Simulation summary

## rubidium hexafluorobromate [R-3m], +3% biaxial strain in the (10-10) plane
r2SCAN+D3(BJ)-ATM results
energy relative to the unstrained structure: 3.380 meV per atom
mean in-plane stress σ∥ (positive = tensile): 1.024 GPa

## MgAl2GeN4 [I-42m], -1.5% biaxial strain in the (100) plane
r2SCAN results
energy relative to the unstrained structure: 4.607 meV per atom
mean in-plane stress σ∥ (positive = tensile): -4.369 GPa

## Cs2SeI4 [I4/mmm], -3% biaxial strain in the (001) plane
PBEsol results
energy relative to the unstrained structure: 4.177 meV per atom
mean in-plane stress σ∥ (positive = tensile): -0.503 GPa

## Al2In2PAsSb2 [Fmm2], +2% uniaxial strain along [100], other dimensions held
r2SCAN+D3(BJ) results
energy relative to the unstrained structure: 3.714 meV per atom
uniaxial stress (+ tensile, − compressive): 2.120 GPa

## ordered Cd0.8Zn0.2S0.8Se0.2 [R3m], +2.4% biaxial strain in the (0001) plane
Stillinger-Weber (force field) results
energy relative to the unstrained structure: 11.82 meV per atom
mean in-plane stress σ∥ (positive = tensile): 3.138 GPa

## MgZrN2 [I4_1/amd], -1% biaxial strain in the (001) plane
PBEsol results
energy relative to the unstrained structure: 3.292 meV per atom
mean in-plane stress σ∥ (positive = tensile): -4.698 GPa

## ordered Mg0.5Cd0.5S [P-4m2], -3.6% biaxial strain in the (001) plane, other dimensions held
PBEsol results
energy relative to the unstrained structure: 26.65 meV per atom
mean in-plane stress σ∥ (positive = tensile): -5.336 GPa

## HfV3P2 [I4mm], +1.5% biaxial strain in the (110) plane, other dimensions held
PET-OMAD-S (machine-learned potential) results
energy relative to the unstrained structure: 8.611 meV per atom
mean in-plane stress σ∥ (positive = tensile): 6.568 GPa